First-principles data

Formula, Symmetry, Method, Remark, Result
CaCuFSe, P4/nmm, DFT (r2SCAN), -, K0 74 GPa
NbS3V, P-3, r2SCAN+rVV10, -, theoretical density 4.60 g/cm^3; decomposition energy (negative if stable) 7 meV per atom; crystal binding energy relative to isolated atoms 5.55 eV/atom; total density of states (TDOS) at EF 0.14 per eV per atom
AlInTe3, Cc, r2SCAN+rVV10, -, theoretical density 5.10 g/cm^3; decomposition energy (negative if stable) 9 meV per atom; crystal binding energy relative to isolated atoms 3.24 eV/atom
Na4NbO5, P-1, DFT (r2SCAN), the magnetic order is undecided, magnetic moment per atom 0.1 μB per atom
LaMo3N5, Pma2, DFT (r2SCAN), -, ΔHf -0.9 eV/atom
Ba3BiO6, P2_1/c, DFT (r2SCAN), -, K0 82 GPa
CuLi2N2Sc, P-4m2, DFT (PBEsol), -, volume 10 A^3/atom
C3N5Y, P1, r2SCAN+rVV10, -, magnetic moment per atom 0.0 μB per atom